{"formula": "WC-type SeZr", "sg": "P6̄m2", "case": "neutral H interstitial defect (Hᵢ), 54-atom cell", "xc": "BEEF-vdW", "D(E) averaged from about 0.4 eV below to about 0.4 eV above EF [states/eV per atom]": 0.230}
{"formula": "orthorhombic Ir₅V₃", "sg": "Amm2", "xc": "MS1", "D(E) averaged from about 0.4 eV below to about 0.4 eV above EF [states/eV per atom]": 0.771}
{"formula": "hexagonal C₂SSbZr₄", "sg": "P6̄m2", "case": "Zr-site Hf (HfZr) (site 1 of 2), 1 in 16", "xc": "DFT-PBEsol", "D(E) averaged from about 0.4 eV below to about 0.4 eV above EF [states/eV per atom]": 0.369}
{"formula": "cubic Hf₃N₄Sc", "sg": "Pm3̄m", "xc": "rev-vdW-DF2", "D(E) averaged from about 0.4 eV below to about 0.4 eV above EF [states/eV per atom]": 0.286}
{"formula": "monoclinic Hf₂N₃Ti", "sg": "P2₁/m", "case": "Hf-site Zr (ZrHf) (site 1 of 2), 12.5% Zr", "xc": "DFT-r2SCAN", "D(E) averaged from about 0.4 eV below to about 0.4 eV above EF [states/eV per atom]": 0.357}
{"formula": "Sc5Pt4Sn", "sg": "P4/mmm", "case": "Zr substituting for Sc (site 3 of 3), 1 in 20", "xc": "DFT-PBEsol", "D(E) averaged from about 0.4 eV below to about 0.4 eV above EF [states/eV per atom]": 0.696}
{"formula": "TiAgCuAl9", "sg": "P4mm", "case": "Ga substituting for Al (next to 8 Al, 2 Cu and 2 Ti), 1 in 36", "xc": "HSE12s", "D(E) averaged from about 0.4 eV below to about 0.4 eV above EF [states/eV per atom]": 0.332}
{"formula": "cubic Mo₃Sb", "sg": "Pm3̄n", "xc": "DFT-r2SCAN", "D(E) averaged from about 0.4 eV below to about 0.4 eV above EF [states/eV per atom]": 0.655, "G_VRH [GPa]": 103.9, "aggregate Young's modulus Y (VRH) [GPa]": 271.8, "elastic stiffness coefficient c11 [GPa]": 413.1, "elastic stiffness coefficient c12 [GPa]": 147.5, "elastic stiffness coefficient c44 [GPa]": 88.11}
{"formula": "orthorhombic Au₁₄GeMn", "sg": "Amm2", "case": "neutral Au interstitial (Auᵢ), 32-atom cell", "xc": "HSE03", "D(E) averaged from about 0.4 eV below to about 0.4 eV above EF [states/eV per atom]": 0.265, "spin polarization P close to the Fermi level [%]": 0.14, "total magnetic moment per cell [μ_B]": 9.059, "maximum site-projected spin moment [μ_B]": 4.484}
{"formula": "rhombohedral AlAsGa₄Sb₄", "sg": "R3m", "case": "Al-site In (InAl), 1 in 4", "xc": "DFT (LDA)", "D(E) averaged from about 0.4 eV below to about 0.4 eV above EF [states/eV per atom]": 0.060}
{"formula": "trigonal C₄MoSiTi₂", "sg": "P3m1", "case": "Si-site Pb (PbSi) (site 1 of 2), 1 in 6", "xc": "DFT-PBEsol", "D(E) averaged from about 0.4 eV below to about 0.4 eV above EF [states/eV per atom]": 0.380}
{"formula": "orthorhombic Al₄CuRh₃", "sg": "Pmmm", "case": "Cu-site Ni (NiCu), 1 in 4", "xc": "optB86b-vdW", "D(E) averaged from about 0.4 eV below to about 0.4 eV above EF [states/eV per atom]": 0.386}